Calculated properties

## substitutional Nb on an Hf site near the amorphous HfO$_2$/amorphous SiO$_2$ interface, 0.2 Å into the amorphous HfO2 from interface 2, at a site bonded to 7 O
hybrid DFT (HSE06) results
remark: one site in one model; the glass itself may hold the carrier; includes a wider rearrangement of the stack; not converged with the cell's size; this method missed its lab check
(-3/-4) charge transition level above the a-HfO$_2$ VBM: 5.48 eV
thermodynamic transition level (-3/-4), energy below the conduction band minimum of amorphous HfO$_2$: 0.08 eV
(-3/-4) charge transition level above the a-SiO$_2$ VBM: 5.94 eV
thermodynamic transition level (-3/-4), energy below the conduction band minimum of amorphous SiO$_2$: 1.53 eV

## interstitial-type O defect near the boundary of non-crystalline HfO$_2$ on non-crystalline Al$_2$O$_3$, 0.9 Å into the amorphous HfO2 from interface 1, bonded to 1 Hf + 1 O at charge +2, bonded to 2 Al + 1 Hf at charge -2
DFT (r2SCAN) results
remark: one site in one model; the glass itself may hold the carrier; includes a wider rearrangement of the stack; not converged with the cell's size; the same calculation in HSE06 missed its lab check
(+2/+1) charge transition level above the a-HfO$_2$ VBM: 0.28 eV
(+1/0) charge transition level above the a-HfO$_2$ VBM: 0.81 eV